[rev-vdW-DF2] Al(Me-amd)(CH3)2 adsorbed on Co(0001), Me-amd: N,N'-dimethylacetamidinate: ΔZPVE on adsorption = 0.04 eV, Bader charge on the adsorbate (net) = 0.06 e, change in work function due to adsorption of one adsorbate per 0.85 nm² = -1.34 eV, upper end of the adsorbate's harmonic vibrational spectrum = 3080 cm⁻¹
[r2SCAN] V_O near the SiO₂/GaN interface on the polar faces of GaN, 1.8 Å into the amorphous SiO2 from interface 2, the N face, (000-1), of GaN against SiO2, at a site bonded to 1 Ga + 1 Si (remark: one site in one model; shallow levels aren't counted; the defect moves or rebonds away from this site): charge state with minimum formation energy at the GaN VBM = 2 e, charge state with the lowest formation energy for E_F at the CBM of GaN = 0.00 e
[LAK on r²SCAN geometries] non-crystalline In-Ga oxide of metal composition In:Ga = 1:1, O atom (bonded to 1 In and 2 Ga; 3.04 Å from the defect) at an O vacancy (charge 0; the missing O was bonded to 1 In and 2 Ga; nearest metals Ga at 1.6 Å, In at 1.6 Å, Ga at 2.7 Å, Ga at 3.0 Å and In at 3.2 Å) (remark: such values missed their lab check; a learned potential made the glass; the sign means little, as η is near 1): oxygen-17 quadrupolar coupling C_Q = 3.28 MHz
[transition-state theory on rev-vdW-DF2//r²SCAN+rVV10] a-Al₂O₃ (7.2 OH/nm²), reaction O-H* + MoCp2H2 → O-MoH2(C5H5)* + CpH (MoCp2H2 = bis(cyclopentadienyl)dihydridomolybdenum) at a full inhibitor layer of (dimethylamino)trimethylsilane (bound by SiMe3(NMe2) + H* → SiC3H9* + C2H7N; 2.7 per nm²), less one molecule per cell,, 1.11 nm² cell, gas at 10 Pa (remark: not checked against measurements; one patch of a glass that a learned potential made; the slab has a lower form; with estimated vibrations): log10 of the site-normalized net reaction rate in s⁻¹ at 150 °C, with competing channels neglected = -17.9, log10 of the site-normalized net reaction rate in s⁻¹ at 250 °C, with competing channels neglected = -14.6, log10 of the site-normalized net reaction rate in s⁻¹ at 350 °C, with competing channels neglected = -12.4